Task: estimate the GGA-PBEsol result for BaIrGa2 (R-3m, #166).
Answer: density of states within about 0.2 eV of the Fermi level 0.705 states/eV per atom and mean Fermi velocity 5.191 10⁵ m/s

Q: What does r²SCAN give for YRh7 (Fm-3m, #225)?
A: The lattice constant a is 7.800 Å.